Simulation summary

Sr-Cu-Zn compound Sr2Cu3Zn (space group Fmmm, orthorhombic) by r²SCAN -> average net Bader charge per Sr atom 1.34 e, average net Bader charge per Cu atom -0.72 e, average net Bader charge per Zn atom -0.52 e
Pt5Ag6 (space group C2/m) by r²SCAN -> average net Bader charge per Pt atom -0.25 e, average net Bader charge per Ag atom 0.21 e
Sr2Pd6GeBi (space group C2/m, monoclinic) by r²SCAN -> average net Bader charge per Sr atom 1.46 e, average net Bader charge per Pd atom -0.51 e, average net Bader charge per Ge atom 0.23 e, average net Bader charge per Bi atom -0.08 e
Ti-Mn-Ir compound Ti4MnIr (space group P4/mmm, tetragonal) by r²SCAN -> average net Bader charge per Ti atom 0.81 e, average net Bader charge per Mn atom -1.30 e, average net Bader charge per Ir atom -1.86 e
francium thallium chloride Fr2Tl3Cl5 (space group C2/m, monoclinic) by r²SCAN+rVV10 -> average net Bader charge per Fr atom 0.87 e, average net Bader charge per Tl atom 0.71 e, average net Bader charge per Cl atom -0.77 e
Ca5Sb2As (space group Pnma) by r²SCAN+rVV10 -> average net Bader charge per Ca atom 1.34 e, average net Bader charge per Sb atom -2.12 e, average net Bader charge per As atom -2.13 e
Ba-Zn-In compound Ba2Zn2In (space group C2/m, monoclinic) by r²SCAN -> average net Bader charge per Ba atom 1.08 e, average net Bader charge per Zn atom -0.72 e, average net Bader charge per In atom -0.74 e
CsBaSbF6 (space group P3) by r²SCAN -> average net Bader charge per Cs atom 0.92 e, average net Bader charge per Ba atom 1.74 e, average net Bader charge per Sb atom 2.23 e, average net Bader charge per F atom -0.82 e
Sr4Pd2Al3 (space group C2/m) by r²SCAN -> average net Bader charge per Sr atom 1.13 e, average net Bader charge per Pd atom -2.34 e, average net Bader charge per Al atom 0.05 e
Ni9Sb2As (space group P4/mmm, tetragonal) by r²SCAN -> average net Bader charge per Ni atom -0.05 e, average net Bader charge per Sb atom 0.31 e, average net Bader charge per As atom -0.20 e
TaNb4In (space group C2/m) by r²SCAN -> average net Bader charge per Ta atom 0.00 e, average net Bader charge per Nb atom 0.17 e, average net Bader charge per In atom -0.68 e
cesium lithium gallium selenide Cs2Li3GaSe4 (space group Ibam, orthorhombic) by r²SCAN+rVV10 -> average net Bader charge per Cs atom 0.79 e, average net Bader charge per Li atom 0.88 e, average net Bader charge per Ga atom 1.03 e, average net Bader charge per Se atom -1.31 e
barium rhodium hydride Ba3Rh2H12 (space group P-3m1, trigonal) by r²SCAN -> average net Bader charge per Ba atom 1.52 e, average net Bader charge per Rh atom 0.10 e, average net Bader charge per H atom -0.40 e
Rb2SrPbBr6 (space group P21/c) by r²SCAN+rVV10 -> average net Bader charge per Rb atom 0.85 e, average net Bader charge per Sr atom 1.58 e, average net Bader charge per Pb atom 1.22 e, average net Bader charge per Br atom -0.75 e
La8As3SeS4 (space group R-3m, rhombohedral) by r²SCAN+rVV10 -> average net Bader charge per La atom 1.61 e, average net Bader charge per As atom -1.78 e, average net Bader charge per Se atom -1.45 e, average net Bader charge per S atom -1.53 e
rubidium sodium rhodium hydride Rb2NaRhH6 (space group P-3m1, trigonal) by r²SCAN -> average net Bader charge per Rb atom 0.82 e, average net Bader charge per Na atom 0.82 e, average net Bader charge per Rh atom 0.13 e, average net Bader charge per H atom -0.43 e